First-principles data

HfBa2Se4 (I4/mmm) | r²SCAN | E_form: -2.04 eV/atom
TiGa2MgO6 (R3), on the lattice of MgAl2TiO6 | MACE-MPA-0 (machine-learned potential) | min. optical phonon freq. at Γ (imag. as negative): 167.9 cm-1